Computed values

When unstrained AgBr (phase not stated) is measured, the smallest direct gap is 4.44 eV (4.2 K, exciton peak plus binding energy, optical absorption).
Task: estimate the PBE result for AgBr (space group F-43m) (+1% biaxial strain in the (001) plane).
Answer: computed minimum direct energy gap 1.106 eV